First-principles data

bare, unpassivated (110) RuAl, Co atom (bonded to 3 C and N, and to 2 Al and Ru of the surface) of intact adsorbed Co(CO)3(NO), adsorbed at an areal density of 1.00/nm²
functional: r2SCAN on r2SCAN+rVV10 geometries
remark: at best metastable, as a reacted form is lower
Bader charge of Co (ground state): 0.29 e
Bader charge of Co (with the core hole, counting its charge): 0.23 e
adsorbate's gain of Bader electrons with the core hole (which overstates the charge transfer): 0.89

bare W(110), dicarbonyl(methylcyclopentadienyl)(nitrosyl)molybdenum adsorbed on a full inhibitor layer of acetylacetone (enol) (bound by Hacac → C5H7O2* + ½ H2; 2.7 per nm²), 1.48 nm² cell
functional: transition-state theory on optB88-vdW//r2SCAN+rVV10
remark: not checked against measurements; with estimated vibrations
Arrhenius activation energy of molecular desorption (250 °C): 0.59 eV
log10 of the rate constant of molecular desorption in s⁻¹ (150 °C): 10.9
log10 of the rate constant of molecular desorption in s⁻¹ (250 °C): 12.2

gaseous PtOCl2, name: dichlorooxoplatinum
functional: ωB97M-V//ωB97X-D3(BJ)
remark: a ground state's spin is unsure
change in the anion's energy on relaxing from the neutral's geometry: -0.19 eV

ZB GaN containing 25% calcium and 25% silicon (cation basis), fully relaxed Ga₂₄Ca₁₂Si₁₂N₄₈ supercell, one special quasi-random structure
functional: r2SCAN+rVV10
mean Bader charge of Ga: 1.61 e
mean Bader charge of Si: 3.11 e
mean Bader charge of Ca: 1.44 e
mean Bader charge of N: -1.94 e

AlN(10-10), with one NH2 on each top Al and one H on each top N, reaction N-H* + Hf(NEtMe)4 → N-Hf(NEtMe)3* + HNEtMe (first ligand exchange), 0.93 nm² cell
functional: ωB97M-V//r2SCAN+rVV10
remark: not checked against measurements
adsorption energy before reaction (negative if bound): -1.37 eV
reaction energy (from the separated reactants to the separated products): -0.80 eV
reaction energy (from the separated reactants to the separated products, at the best site found): -1.18 eV
reaction energy (from the separated reactants to the adsorbed products, before desorption): -1.08 eV
desorption energy of the gaseous product: 0.27 eV

gas-phase ion-pair formation e⁻ + TaMeCl2 → TaMeCl⁺ + Cl⁻ + e⁻
functional: CCSD(T)//ωB97X-D3(BJ)
remark: not checked against measurements; a ground state's spin is unsure
thermochemical threshold energy at 0 K: 8.63 eV

tellurium-doped tetragonal-phase HfO₂ (P42/nmc), doping level 6.25% of cation sites, fully relaxed Hf₃₀Te₂O₆₄ supercell, one special quasi-random structure
functional: HSE06
remark: not checked against measurements; the tetragonal cell is distorted, and is tetragonal only on average
mean optical permittivity: 4.52

free pair of neutral bromine and technetium atoms, lowest-energy electronic solution found, vs. two non-interacting atoms
functional: scalar-relativistic PBE0
remark: not checked against measurements
interaction energy (0.3 Å apart): 9368.6 eV
interaction energy (0.35 Å apart): 6244.3 eV
interaction energy (0.4 Å apart): 4371.7 eV
interaction energy (0.45 Å apart): 3175.1 eV
interaction energy (0.5 Å apart): 2267.4 eV
interaction energy (0.6 Å apart): 1218.1 eV

gas-phase reaction InCl2I → InCl2 + I
functional: PBE0-D3(BJ)
In-I distance to the leaving ligand in the reactant: 2.619 Å
total Wiberg-Mayer bond order to the leaving ligand: 1.09
relaxed force constant of the bond that breaks: 167 N/m
Bader charge on the leaving ligand in the reactant: -0.35 e
electronic dissociation energy to unrelaxed fragments: 284 kJ/mol

bare α-Al2O3(0001), ligand transfer O* + NbCl5 → O-NbCl4* + Cl*, which hands Cl to a top Al atom (originally bonded to 3 O), 1.37 nm² cell
functional: transition-state theory on HSE06-D3(BJ)//r2SCAN+rVV10
remark: not checked against measurements; a higher saddle may lie on the way
log10 of the rate constant of crossing the barrier in s⁻¹ (from the adsorbed state, 150 °C): 11.4
log10 of the rate constant of crossing the barrier in s⁻¹ (from the adsorbed state, 250 °C): 11.7
log10 of the rate constant of crossing the barrier in s⁻¹ (from the adsorbed state, 350 °C): 11.8

orthorhombic (Pca2_1) Hf₀.₅Zr₀.₅O₂(001) ferroelectric capacitor with Mo(110) electrodes at zero bias, 8 cation planes thick, ordered alloy, at -1% biaxial strain, bcc Mo strained to fit the film, abrupt single-domain model, polarization counted from cubic fluorite, at the interface that the polarization points away from
functional: r2SCAN+rVV10
remark: not checked against measurements
areal density of contacts from the film's O to the electrode's Mo: 18.0 per nm²
shortest length of contacts from the film's O to the electrode's Mo: 2.06 Å
mean length of contacts from the film's O to the electrode's Mo: 2.16 Å
areal density of contacts from the film's Hf to the electrode's Mo: 15.5 per nm²
shortest length of contacts from the film's Hf to the electrode's Mo: 3.03 Å
mean length of contacts from the film's Hf to the electrode's Mo: 3.47 Å

polar orthorhombic (Pca21) Hf0.5Zr0.5O2 with Ga on 12.5% of the cation sites and compensating vacancies on 3.12% of the O sites, (001) film at -2% biaxial strain, one quasi-random Hf14Zr14Ga4O62 cell
functional: PBEsol
remark: not checked against measurements
mean static permittivity (at fixed strain): 24.6
static permittivity normal to the film (at fixed strain): 29.6
mean optical permittivity: 5.18
static permittivity along the long axis a (at fixed strain): 20.5
static permittivity along b (at fixed strain): 23.7
static permittivity along the polar axis c (at fixed strain): 29.6

clean Mo(110), triethylaluminium adsorbed on a full inhibitor layer of aniline (bound by aniline → C6H6N* + ½ H2; 2.6 per nm²), A = 1.54 nm², P = 10 Pa
functional: transition-state theory on rev-vdW-DF2//r2SCAN+rVV10
remark: not checked against measurements; with estimated vibrations
log10 of the equilibrium fractional coverage by the intact molecule, ignoring reactions (250 °C): -6.3

intermediate in the aqueous cleavage of the Ge-H bond of GeH(SiH3)(OH)-H (a cluster model of SiGe) by HF2⁻, 3 further explicit waters, etchant at 1 mol/L, associative path; at this point: adduct
functional: ωB97M-V/SMD//B3LYP-D4
Ge-H Wiberg bond order (bond to the leaving group): 0.94
intrinsic atomic orbital charge on the central Ge: 0.66 e
intrinsic atomic orbital charge on the leaving H: -0.10 e
Ge-F Wiberg bond order (new bond): 0.25

In-Zn-O in the amorphous phase (In:Zn at. ratio 1:3), In atom (neighbours O at 2.07, 2.16, 2.19, 2.21 and 2.24 Å; nearest metal Zn at 2.93 Å; 2.05 Å from the defect) at an O vacancy (charge +1; the missing O was bonded to 1 In and 3 Zn; nearest metals Zn at 1.6 Å, In at 2.1 Å, Zn at 2.1 Å, Zn at 2.5 Å and Zn at 3.1 Å)
functional: LAK on r2SCAN geometries
remark: not checked against measurements; a learned potential made the glass; it may ionize in a larger cell; the isotropic part lacks core polarization; this form is never the stable one in HSE06
isotropic ¹¹⁵In hyperfine coupling: 194 MHz
principal ¹¹⁵In hyperfine value (smallest in size): 184 MHz
principal ¹¹⁵In hyperfine value (middle in size): 188 MHz
principal ¹¹⁵In hyperfine value (largest in size): 209 MHz

the gas-phase dissociation Ru(PhEt)(dmbd) → Ru(dmbd) + PhEt, PhEt: ethylbenzene, dmbd: 2,3-dimethylbutadiene
functional: r2SCAN-D4//ωB97X-D3(BJ)
remark: not checked against measurements
bond dissociation energy at 0 K: 3.18 eV

Pca2_1 Hf₀.₅Zr₀.₅O₂ (101) slab in vacuum (8 cation layers), spontaneous polarization along c, Hf/Zr/Hf/Zr plane sequence, top and bottom surfaces each with 2 H₂O added per 37 Å²
functional: r2SCAN+rVV10
remark: not checked against measurements; it may have no barrier to the lower form; only metastable
effective coordination number in cation layer 1 (counted from the polarization's positive face): 6.2
effective coordination number in cation layer 2 (counted from the polarization's positive face): 6.7
effective coordination number in cation layer 3 (counted from the polarization's positive face): 6.6
effective coordination number in cation layer 4 (counted from the polarization's positive face): 6.6
effective coordination number in cation layer 5 (counted from the polarization's positive face): 6.6
effective coordination number in cation layer 6 (counted from the polarization's positive face): 6.3

amorphous InGaZnO4, O atom (neighbours Ga at 1.80 Å (which has 4 O), Zn at 1.87 Å (4 O), In at 2.20 Å (6 O); 3.53 Å from the defect) at an O vacancy (charge 0; the missing O was bonded to 1 Ga and 2 Zn; nearest metals Zn at 1.8 Å, Zn at 2.4 Å, Ga at 3.5 Å, Zn at 3.6 Å and Zn at 3.6 Å), 1 eV broadening, energy scale calibrated to ZnO's measured peak
functional: LAK with a full core hole on r2SCAN geometries
remark: such values missed their lab check; a learned potential made the glass; it may ionize in a larger cell; includes a lasting rearrangement of the glass
onset of the O K-edge absorption (where the cross-section reaches 0.25 Mb): 531.87 eV
centroid of the O K-edge absorption (over 528 to 548 eV): 538.65 eV
peak energy of the O K-edge absorption (1st of 2 peaks): 535.6 eV
peak energy of the O K-edge absorption (2nd of 2 peaks): 538.8 eV

In-Zn-O in the amorphous phase (In:Zn at. ratio 1:1), O atom (bonded to 3 In and 1 Zn; 2.37 Å from the defect) at an O vacancy holding one H (charge -1; as H on metal; the missing O was bonded to 3 In and 1 Zn; nearest metals In at 1.7 Å, In at 2.3 Å, In at 2.5 Å, In at 2.5 Å and Zn at 3.5 Å)
functional: r2SCAN
remark: such values missed their lab check; a learned potential made the glass; it may ionize in a larger cell; metals trap two of the electrons, and in HSE06 such forms are almost never as stable as charge +1
quadrupole coupling C_Q of ¹⁷O: -2.63 MHz
field-gradient asymmetry η: 0.75

free pair of neutral calcium and tungsten atoms, lowest-energy electronic solution found, vs. two non-interacting atoms
functional: scalar-relativistic Hartree-Fock
remark: not checked against measurements
interaction energy (0.7 Å apart): 629.5 eV
interaction energy (0.8 Å apart): 378.5 eV
interaction energy (0.9 Å apart): 234.5 eV

cyclo[CCCH₂CH₂CCHCH₂CH]* + * → cyclo[CCCH₂CHCCHCH₂CH]* + H* over Ir(111)
functional: optB88-vdW//rev-vdW-DF2
remark: not checked against measurements
reaction energy (each species adsorbed separately): 0.13 eV

the gas-phase dissociation AsCl2(NHtBu)⁺ → AsCl2 + NHtBu⁺ (rearranged)
functional: ωB97M-V//ωB97X-D3(BJ)
remark: not checked against measurements; the ion is at best metastable
dissociation energy at 0 K: -0.91 eV

an isolated pair of neutral Al and La atoms, lowest electronic state found, positive if the La end is positive
functional: scalar-relativistic r2SCAN
dipole moment (1.2 Å apart): 4.73 D
dipole moment (1.3 Å apart): 4.30 D
dipole moment (1.4 Å apart): 4.75 D
dipole moment (1.5 Å apart): 5.20 D
dipole moment (1.6 Å apart): 5.58 D
dipole moment (1.8 Å apart): 5.98 D

perovskite-phase CaTiO₃ with 2 interstitial hydrogen and 1 calcium vacancy for every 8 formula units, most stable configuration found, fully relaxed, P1 symmetry, pseudocubic a ≤ b ≤ c, clamped single-domain values at 0 K
functional: LDA
remark: the same calculation in r2SCAN+rVV10 missed its lab check; the cell is polar, so this may be a frozen ferroelectric's response; r2SCAN+rVV10 overestimates undoped CaTiO3's permittivity
permittivity between fields of ±1 MV/cm (along b): 134
polarization induced by 1 MV/cm (along b, in the stiffer sense): 9.41 μC/cm²
energy density stored at 1 MV/cm (along b, in the stiffer sense): 4.28 J/cm³
polarization induced by 1 MV/cm (along b, in the softer sense): 14.10 μC/cm²
energy density stored at 1 MV/cm (along b, in the softer sense): 6.80 J/cm³

NbP in I41md, free-standing 0.67 nm thick (100) film, 4 atomic layers, 300 K, current along [001]
functional: RPBE on rescaled r2SCAN geometries
remark: not checked against measurements
ballistic conductance per width (Fermi level shifted by -0.2 eV): 1.47 G₀/nm
ballistic conductance per width (Fermi level shifted by -0.1 eV): 1.62 G₀/nm
ballistic conductance per width (Fermi level shifted by +0.1 eV): 2.94 G₀/nm
ballistic conductance per width (Fermi level shifted by +0.2 eV): 2.69 G₀/nm

the transition state of the gas-phase addition MoO2Br2 + NH3 → Mo(NH2O)(OH)Br2, triplet path, step 1 of 2
functional: ωB97X-D3(BJ)
net spin population on the first reactant's atoms: 1.68

rock salt Al0.67Sc0.33N with In on 2.08% of the cation sites, stress-free, one quasi-random Al31Sc16InN48 cell
functional: r2SCAN+rVV10
volume per cation site: 18.89 Å³

clean (001) surface of monoclinic HfO₂, ordered monolayer of the thiol C11H24OS (R-SH → RS* + H*, R = 11-hydroxyundecyl, H* on a surface anion), grafting density 3.79 molecules/nm², 1 per simulation cell
functional: rev-vdW-DF2
remark: not checked against measurements
reaction energy per molecule (from the uncoated surface and the gas, negative if favourable): -2.47 eV
reaction energy per area (from the uncoated surface and the gas, negative if favourable): -9.4 eV/nm²

gas-phase dissociation Rh(SiH3)⁺ (rearranged) → Rh⁺ + SiH3
functional: ωB97M-V//ωB97X-D3(BJ)
remark: not checked against measurements; an atom's spin-orbit lowering may be too small
dissociation energy at 0 K: 2.83 eV

surface reaction CCHCH(C)O_ads → CCHCHO_ads + C_ads over Ru(0001)
functional: RPBE//rev-vdW-DF2
remark: not checked against measurements
reaction energy (each species adsorbed separately): -0.89 eV

amorphous SiO2 with 4.1 OH per nm², (cyclopentadienyl)tris(dimethylamido)hafnium adsorbed on a full inhibitor layer of butylphosphonic acid (bound by BuPO3H2 + OH* → PC4H10O3* + H2O; 3.4 per nm²), less one molecule per cell,, 1.45 nm² cell, gas at 10 Pa
functional: transition-state theory on optB88-vdW//r2SCAN+rVV10
remark: not checked against measurements; one patch of a glass that a learned potential made; the slab has a lower form; with estimated vibrations
log10 of the equilibrium fractional coverage by the intact molecule, ignoring reactions (250 °C): -2.6

amorphous Nb2O5, reaction Nb-O + H2O → Nb-OH + H-O of one molecule with one Nb-O bond, at one 1.88 Å bond picked for a low transition state, with the attacked Nb bonded to 5 O, and the leaving O to 2 Nb at an angle of 99° to the bond
functional: rev-vdW-DF2 on r2SCAN+rVV10 geometries
remark: the same calculation in r2SCAN+rVV10 missed its lab check on reaction energies; a learned potential made the glass; other bonds change too; the search is unsure in glasses with a metal; the molecule splits at another bond first; the attacked bond doesn't fully break
reaction energy (from the free gas and the empty glass, negative if favourable): -1.11 eV